Computed values

1. Ag8CuNi (space group Cmmm): PBEsol (remark: without LO-TO splitting) highest optical phonon frequency at Γ 211 cm-1